First-principles data

Calculations on alpha-As<sub>4</sub>S<sub>4</sub> (22-1) with r2SCAN+rVV10 yield a surface formation energy of 0.2 J/m2.

With HSE06+D3, we obtain for WRb<sub>2</sub>S<sub>4</sub> (space group P2<sub>1</sub>/m) a net magnetic moment μ of 0.0 μB/atom.

Calculations on interstitial H in Ta2N (space group P-31m) with r²SCAN yield a binding energy of a single interstitial H atom of -0.28 eV, a partial atomic volume of a single added H atom of 0.9 Å^3 and a H-induced change in net cell magnetic moment (one atom added) of 0.00 μ_B.

Calculations on NiNb<sub>12</sub>Si<sub>5</sub> (space group I422) with r²SCAN yield an E<sub>form</sub> of -0.6 eV/atom.

With r²SCAN, we obtain for Ti<sub>2</sub>CrO<sub>6</sub> (space group Cmmm) (remark: the magnetic order is undecided) a maximum atomic magnetic moment μ<sub>max</sub> of 1.90 μ_B, a net magnetization of 0.26 T, a spin polarization ratio at the Fermi energy (absolute value) of 100 % and a magnetic energy difference ΔE = E<sub>other</sub> − E<sub>FM</sub> (lowest-energy other order) of 1 meV per magnetic atom.

With r²SCAN, we obtain for BiCs<sub>3</sub>O<sub>3</sub> (space group P2<sub>1</sub>3) an average volume per atom of 28 Å^3/atom.

Calculations on SnNi<sub>6</sub>Sb (space group P-6m2) with r²SCAN yield an E<sub>form</sub> of -0.1 eV/atom.

With r²SCAN, we obtain for Al<sub>2</sub>CdAg<sub>3</sub> (10-10) (space group P-6m2) a surface formation energy of 0.8 J/m2.